Computed values

vdW-DF-cx run on As2 Ba1 Zn2 [P-3m1, #164] (remark: doubtful: it includes the strain energy of another functional's geometry) finished: formation energy per atom = -0.7 eV/atom
DFT-PBEsol run on O4 Sb1 Sn1 [I-4m2, #119] finished: formation energy per atom = -1.5 eV/atom
MACE-MPA-0 (machine-learned potential) run on In1 Ru3 Ta8 [P4/mmm, #123] finished: formation energy per atom = -0.2 eV/atom
vdW-DF3-opt1 run on Ga2 Re1 Ti2 [P4/mbm, #127] finished: formation energy per atom = -0.4 eV/atom
DFT-PBEsol run on Mg1 N2 Ti1 [P3m1, #156] finished: formation energy per atom = -1.3 eV/atom
BEEF-vdW run on Co5 Cu1 Pt1 [I4mm, #107] (remark: doubtful: it includes the strain energy of another functional's geometry) finished: formation energy per atom = 0.1 eV/atom
r2SCAN+SOC run on Ir1 Si1 Zr1 [Pnma, #62] finished: formation energy per atom = -1.2 eV/atom
DFT (r2SCAN) run on Hf1 In1 Pd2 [P4/mmm, #123] finished: formation energy per atom = -0.7 eV/atom